Simulation summary

| Compound | Functional | Remark | RI at 1550 nm |
|---|---|---|---|
| amorphous GeSiTeSe (atomic ratio Ge:Si:Te:Se = 6:15:25:54) | r2SCAN with HSE06's shift | a learned potential made the glass | 2.700 |
| amorphous GeTeS (atomic ratio Ge:Te:S = 35:30:35) | r2SCAN with HSE06's shift | a learned potential made the glass | 3.305 |
| amorphous InGeTeSe (atomic ratio In:Ge:Te:Se = 8:28:59:5) | r2SCAN with HSE06's shift | a learned potential made the glass | 4.202 |
| amorphous GeAsSe (atomic ratio Ge:As:Se = 19:45:36) | r2SCAN with HSE06's shift | a learned potential made the glass | 3.115 |
| amorphous GeAsSe (atomic ratio Ge:As:Se = 29:38:33) | r2SCAN with HSE06's shift | a learned potential made the glass | 3.587 |
| amorphous Ge20Te51Se29 | r2SCAN with HSE06's shift | a learned potential made the glass | 3.685 |
| amorphous GeTeSe (atomic ratio Ge:Te:Se = 5:10:85) | r2SCAN with HSE06's shift | a learned potential made the glass | 2.780 |
| amorphous GeTeSe (atomic ratio Ge:Te:Se = 23:19:58) | r2SCAN with HSE06's shift | a learned potential made the glass | 2.847 |